Calculated properties

| Formula | Symmetry | System | Method | Remark | WF [eV] | experimental value |
|---|---|---|---|---|---|---|
| Ni1 Pt1 Si2 | Pmc21 | (0 1 0) surface plane, 11.6 Å film | GGA-PBE | - | 4.68 | - |
| Ga1 Zr2 | I4/mcm | (1 0 1) surface plane, 4.2 Å film | r²SCAN | - | 3.84 | - |
| Al5 Ni1 | Cmmm | (1 0 0) surface plane, 3.9 Å film | revPBE | - | 4.00 | - |
| hexagonal WSi2 | P6422 | (0001) surface, 11.1 Å film | HSE | - | 4.41 | WSi2 (I4/mmm): work function = 4.62 eV |
| N1 Zr1 | - | slab model of the (10-10) surface, about 8 Å thick | GGA-PBE | - | 3.26 | - |
| S1 Te1 Ti1 | - | neutral Te vacancy in a sheet, under +3% of biaxial strain in its plane, 36-atom cell | GGA-PBEsol | doubtful | 5.10 | - |
| ordered Hf0.5Ti0.5Si | Pmn21 | (1 0 0) surface plane, 5.5 Å film | GGA-PBE | - | 4.00 | - |
| Y2AlSi2 | Immm | (100) surface, 4.1 Å film | GGA-PBEsol | - | 3.60 | - |